Relaxed structures from a DFT study of the gas-phase ligand exchange MoO2(acac)2 + SiH2I2 → MoO2(acac)I + SiH2IOC(CH3)(CHC(CH3)(O)); acac: acetylacetonate

They can include metastable forms and fragments. Learned potentials proposed many of the starting structures.

The products' complex (10 C, 16 H, 2 I, 1 Mo, 6 O and 1 Si atoms, singlet), relaxed in ωB97X-D3(BJ):
36
pbc="F F F"
Mo 2.316 -1.32 -0.381
C -0.329 -1.296 3.052
H 0.263 -2.106 3.505
H -1.211 -1.751 2.576
H -0.653 -0.59 3.826
C 0.491 -0.629 1.991
O 0.883 -1.423 1.045
C 0.754 0.733 2.01
H 0.345 1.343 2.814
C 1.417 1.366 0.942
C 1.486 2.86 0.869
H 0.561 3.211 0.379
H 1.513 3.309 1.87
H 2.354 3.172 0.275
O 1.938 0.723 -0.032
C -1.378 -2.976 -1.112
H -2.394 -3.355 -0.935
H -0.983 -3.331 -2.071
H -0.722 -3.355 -0.312
C -1.376 -1.483 -1.019
O -2.05 -0.966 -0.081
C -0.627 -0.685 -1.929
H -0.12 -1.154 -2.771
C -0.554 0.681 -1.765
C 0.179 1.582 -2.702
H 0.553 1.041 -3.579
H 1.033 2.027 -2.17
H -0.496 2.396 -3.006
O -1.102 1.318 -0.752
O 3.657 -1.728 0.504
O 1.734 -2.718 -1.087
I 3.386 -0.353 -2.614
Si -2.381 0.88 0.313
H -2.175 0.476 1.709
H -3.698 0.762 -0.335
I -2.615 3.341 0.975

The reactants' complex (10 C, 16 H, 2 I, 1 Mo, 6 O and 1 Si atoms, singlet), relaxed in ωB97X-D3(BJ):
36
pbc="F F F"
Mo -0.895 0.206 1.604
C 1.515 -3.357 0.221
H 2.404 -2.751 -0.012
H 1.373 -4.124 -0.553
H 1.696 -3.844 1.192
C 0.327 -2.439 0.355
O 0.432 -1.51 1.196
C -0.831 -2.658 -0.436
H -0.832 -3.488 -1.142
C -1.991 -1.913 -0.299
C -3.224 -2.234 -1.096
H -4.061 -2.416 -0.405
H -3.488 -1.357 -1.707
H -3.083 -3.108 -1.745
O -2.138 -0.909 0.502
C 1.292 0.97 -2.296
H 0.759 0.157 -2.811
H 0.848 1.924 -2.626
H 2.356 0.964 -2.567
C 1.072 0.855 -0.811
O -0.089 0.559 -0.435
C 2.141 1.133 0.083
H 3.119 1.371 -0.333
C 1.966 1.246 1.451
C 3.086 1.689 2.349
H 3.254 0.92 3.118
H 2.78 2.611 2.868
H 4.015 1.871 1.794
O 0.858 1.015 2.08
O -1.823 1.602 1.49
O -1.242 -0.413 3.113
I -0.253 4.198 -0.128
Si -2.423 3.285 -0.681
H -3.381 3.544 0.404
H -2.309 1.887 -1.115
I -3.231 4.514 -2.624

The reactants' complex (10 C, 16 H, 2 I, 1 Mo, 6 O and 1 Si atoms, singlet), relaxed in ωB97X-D3(BJ):
36
pbc="F F F"
Mo -1.263 0.441 1.282
C 0.793 -0.89 -2.535
H 0.076 -0.571 -3.31
H 1.245 -1.842 -2.845
H 1.562 -0.109 -2.449
C 0.041 -1.002 -1.236
O -0.254 0.076 -0.662
C -0.341 -2.281 -0.751
H -0.032 -3.164 -1.309
C -1.195 -2.453 0.325
C -1.696 -3.813 0.717
H -1.429 -4.005 1.767
H -2.795 -3.818 0.653
H -1.287 -4.606 0.077
O -1.656 -1.497 1.068
C 1.432 3.75 0.617
H 0.964 3.97 -0.355
H 0.982 4.428 1.358
H 2.512 3.932 0.556
C 1.114 2.33 0.993
O -0.152 2.095 1.109
C 2.119 1.398 1.199
H 3.153 1.719 1.079
C 1.865 0.07 1.633
C 3.016 -0.853 1.942
H 2.894 -1.777 1.357
H 2.969 -1.131 3.006
H 3.992 -0.4 1.726
O 0.711 -0.402 1.796
O -2.596 1.082 0.485
O -1.648 0.542 2.901
I -3.154 2.863 -4.406
Si -2.966 1.857 -2.195
H -4.021 2.464 -1.37
H -1.587 2.112 -1.759
I -3.367 -0.512 -2.465
